Simulation summary

a-InGaZnO4 model prepared by cooling at 270 K/ps, In atom (bonded to 6 O; to 5 O without the defect; 2.71 Å from the defect) at interstitial H (charge -1; as a hydroxyl; nearest metals Zn at 2.6 Å, In at 2.6 Å, In at 2.7 Å, Ga at 3.0 Å and In at 3.4 Å) | LAK on r²SCAN geometries (remark: such values missed their lab check, which had only other elements; a learned potential made the glass; metals trap two of the electrons, and in HSE06 such forms are almost never as stable as charge +1) | ¹¹⁵In C_Q: 246 MHz